Calculated properties

We ran DFT-HSE06 on a Zr(Ta) center in B-ditantalum pentoxide [No. 15] and found that its minimum Zr–O interatomic distance in charge state +1 is 1.94 Å, its off-center displacement of Zr (charge state +1) is 0.27 Å, its minimum Zr–O interatomic distance in charge state -1 is 1.94 Å and its off-center displacement of Zr (charge state -1) is 0.04 Å.
When monoclinic Pd13Ga5 [No. 12] (r2SCAN-optimized geometry with lattice parameters b < c < a) is calculated with DFT-PBEsol, the average Fermi velocity is 5.50 ×10⁵ m/s.
When a C atom (bonded to 5 Ta at 2.16 to 2.31 Å; in the electrode's outer plane) in a stack of monoclinic HfO2(001) between TaC(001) electrodes is calculated with r2SCAN ΔSCF (remark: atoms' shifts narrowly missed their lab check; one small model of the interface), the XPS binding energy of C 1s with respect to the Fermi level, calibrated to a single experimental line is 282.35 eV and the C 1s core-level shift relative to the mean binding energy inside the electrode is -0.65 eV.
We ran r2SCAN on HSE06 geometries on an Au(Si) center in β-trisilicon tetranitride (charge -2, spin 1/2, about C1 symmetry, nucleus: Si with 4 N at 1.65 to 1.75 Å, 3.17 Å from the atom with the most spin) (remark: the isotropic part lacks core polarization) and found that its isotropic HFCC of ²⁹Si is 4.11 MHz and its axial component b of the ²⁹Si hyperfine tensor (A∥ = a + 2b) is -0.67 MHz.
We ran PBE0-D3(BJ)//ωB97X-D3(BJ) on the gas-phase dissociative electron attachment e⁻ + AlOI → AlI⁻ + O (remark: not checked against measurements) and found that its reaction threshold energy from thermochemistry at 0 K is 3.66 eV.
We ran DD-PBE0 on a water impurity in amorphous InGaZnO4 (one extra H2O, in molecular form or as two OH groups) (at a site beside a void where it rests at charge 0 as two hydroxyls, with O bonded to Zn at 1.92 Å, In at 2.11 Å, Zn at 2.24 Å, and O bonded to Ga at 1.96 Å, Zn at 2.17 Å, Ga at 2.20 Å, Fermi level at the conduction band minimum, against water vapour) (remark: a learned potential made the glass; not checked against measurements, and a related check on crystals missed; without dispersion; one site in one model) and found that its formation energy of the defect in the 0 charge state is -0.91 eV.
We ran TASK on r2SCAN geometries on 4H-SiC:As (P63mc, [As] = 1.0×10²¹ cm⁻³, 2.08% of Si sites) (neutral dopants periodically arranged on quasi-cubic sites (4 C neighbors, symmetry 3m), undoped lattice constants from r2SCAN, SOC omitted) (remark: not checked against measurements; another form is close in energy, and other methods may prefer it) and found that its change in VBM energy due to doping, with the host atom cores as reference is -0.034 eV, its valence-band-edge spectral weight after doping is 99 %, its proportion of the VBM wavefunction residing on As is 0.3 %, its EC(doped) − EC(undoped) with the host cores aligned is -0.074 eV, its Bloch character retained by the conduction band edge is 99 % and its As character at the bottom of the conduction band is 4.0 %.
When the aqueous cleavage of the Si-N bond of Si(NHSiH3)2F-NHSiH3 (a cluster model of silicon nitride) by NH3 (3 further explicit waters, etchant at 1 mol/L, associative path) is calculated with ωB97M-V/SMD//B3LYP-D4 (remark: this method missed its lab check; the change with temperature is unreliable; ωB97M-V's Si-N barriers are far below those from measured etch rates), the Gibbs free energy of activation ΔG‡ at 80 °C for the greatest climb from the reactants or any previously reached minimum is 86.1 kJ/mol and the log10(k_Eyring/s⁻¹) per bond at 80 °C with 1 mol/L etchant is 0.1.
When the reaction Sn (second layer) + Si (top layer) → Sn (top layer) + Si (second layer) (direct exchange between the top two layers; the two bonded atoms swap places directly, with no adatom or vacancy to help) on chlorine-terminated Si(001)-2×1 surface, in-plane strain −1.5% (positive = tensile) (2.29 nm² surface cell) is calculated with r2SCAN+rVV10, the ZPE correction to the barrier is -0.07 eV and the ZPE correction to the reaction energy is -0.01 eV.
We ran rev-vdW-DF2 on SiFI on Si-terminated NiSi2(111) (remark: some starts fell apart, so it may be short-lived) and found that its adsorbate net charge from Bader charge analysis is -0.11 e, its Δφ on adsorption at 1.15 nm² per adsorbate is 0.27 eV and its largest harmonic frequency of the adsorbed species is 790 cm-1.
When interstitial H in a non-crystalline In-Ga-Zn mixed oxide (In:Ga:Zn = 1:4:1 by moles of metal) (174-atom cell, configuration 3) is calculated with HISS (remark: a learned potential made the glass; not checked against measurements), the Ec − E(+1/-1) between the ground-state sites of the two charge states (q = -1: hydride only) is 0.07 eV and the EC − ε(+1/-1) with each charge state at its lowest-energy site is 0.10 eV.
We ran DD-r2SCAN on interstitial Pt in α-quartz SiO2 [P3221] (net spin 0 μB at charge +2 and 1 μB at charge +1) and found that its (2+/+) level relative to the valence band maximum is 3.38 eV and its (2+/+) level's depth below the conduction band minimum is 7.20 eV.